Calculated properties

According to r2SCAN, Ti3Ni2Rh (P2/m) has an interband ε2 (3 eV) of 22 and an interband ε2 (5 eV) of 12.
At the r2SCAN level, La3ScAl8 (P3m1) shows an interband ε2 (3 eV) of 16 and an interband ε2 (5 eV) of 8.2.
According to r2SCAN, Y3CuGa12 (P4/mmm) has an interband ε2 (0.5 eV) of 95, an interband ε2 (0.75 eV) of 63, an interband ε2 (1 eV) of 59, an interband ε2 (1.25 eV) of 55, an interband ε2 (1.5 eV) of 48 and an interband ε2 (2 eV) of 34.
According to r2SCAN, ScPt6Cu5 (P2/m) has an interband ε2 (3 eV) of 15 and an interband ε2 (5 eV) of 7.0.
At the r2SCAN level, La5Al4 (C2/m) shows an interband ε2 (3 eV) of 11 and an interband ε2 (5 eV) of 6.5.
At the r2SCAN level, Sc4GeC2Bi (P-6m2) shows an interband ε2 (3 eV) of 9.9 and an interband ε2 (5 eV) of 8.6.
According to r2SCAN, Ca2Pd3In (R-3m) has an interband ε2 (3 eV) of 6.8 and an interband ε2 (5 eV) of 5.9.
At the r²SCAN+rVV10 level, Au2BiSb3 (R-3) shows an interband ε2 (3 eV) of 18 and an interband ε2 (5 eV) of 5.0.
According to r2SCAN, Ag12TeO7 (R-3) has an interband ε2 (3 eV) of 5.6 and an interband ε2 (5 eV) of 3.9.
According to r2SCAN, ScNi2Si2 (P4/nmm) has an interband ε2 (0.5 eV) of 36, an interband ε2 (0.75 eV) of 29, an interband ε2 (1 eV) of 26, an interband ε2 (1.25 eV) of 20, an interband ε2 (1.5 eV) of 13 and an interband ε2 (2 eV) of 13.
At the r2SCAN level, Ba2Au4AlGe3 (P-4m2) shows an interband ε2 (3 eV) of 11 and an interband ε2 (5 eV) of 6.6.
At the r2SCAN level, LaZrZn4 (P6/mmm) shows an interband ε2 (0.5 eV) of 44, an interband ε2 (0.75 eV) of 27, an interband ε2 (1 eV) of 22, an interband ε2 (1.25 eV) of 23, an interband ε2 (1.5 eV) of 23 and an interband ε2 (2 eV) of 17.
At the r2SCAN level, Ta3Zn3C (Fd-3m) shows an interband ε2 (3 eV) of 14 and an interband ε2 (5 eV) of 13.
At the r²SCAN+rVV10 level, RbLuCuSe3 (Cmcm) shows an interband ε2 (3 eV) of 0.57 and an interband ε2 (5 eV) of 3.5.
At the r2SCAN level, Fe5Ni4 (I4/mmm) shows an interband ε2 (3 eV) of 14 and an interband ε2 (5 eV) of 5.5.
According to r²SCAN+rVV10, Y4SnTeSe2 (P2/m) has an interband ε2 (0.5 eV) of 17, an interband ε2 (0.75 eV) of 17, an interband ε2 (1 eV) of 8.2, an interband ε2 (1.25 eV) of 7.5, an interband ε2 (1.5 eV) of 6.9 and an interband ε2 (2 eV) of 8.0.
At the r²SCAN+rVV10 level, Hg4I (C2/m) shows an interband ε2 (3 eV) of 18 and an interband ε2 (5 eV) of 4.5.
According to r2SCAN, SrNi5Si3 (Cmcm) has an interband ε2 (0.5 eV) of 67, an interband ε2 (0.75 eV) of 44, an interband ε2 (1 eV) of 33, an interband ε2 (1.25 eV) of 35, an interband ε2 (1.5 eV) of 25 and an interband ε2 (2 eV) of 18.
According to r2SCAN, TiSb2 (titanium diantimonide) (I4/mcm) has an interband ε2 (3 eV) of 28 and an interband ε2 (5 eV) of 11.
At the r²SCAN+rVV10 level, LaCu2Sb2O4Te2 (I4/mmm) shows an interband ε2 (3 eV) of 5.0 and an interband ε2 (5 eV) of 5.2.
According to r2SCAN, Ag2GaAl6 (Immm) has an interband ε2 (0.5 eV) of 158, an interband ε2 (0.75 eV) of 88, an interband ε2 (1 eV) of 55, an interband ε2 (1.25 eV) of 39, an interband ε2 (1.5 eV) of 33 and an interband ε2 (2 eV) of 26.
According to r2SCAN, NbCuIn (I4mm) has an interband ε2 (0.5 eV) of 28, an interband ε2 (0.75 eV) of 36, an interband ε2 (1 eV) of 31, an interband ε2 (1.25 eV) of 26, an interband ε2 (1.5 eV) of 21 and an interband ε2 (2 eV) of 18.
At the r2SCAN level, Nb3AuN (Cmcm) shows an interband ε2 (0.5 eV) of 69, an interband ε2 (0.75 eV) of 52, an interband ε2 (1 eV) of 38, an interband ε2 (1.25 eV) of 37, an interband ε2 (1.5 eV) of 31 and an interband ε2 (2 eV) of 26.
At the r2SCAN level, YNi2Al3 (Cmcm) shows an interband ε2 (0.5 eV) of 50, an interband ε2 (0.75 eV) of 37, an interband ε2 (1 eV) of 24, an interband ε2 (1.25 eV) of 23, an interband ε2 (1.5 eV) of 22 and an interband ε2 (2 eV) of 14.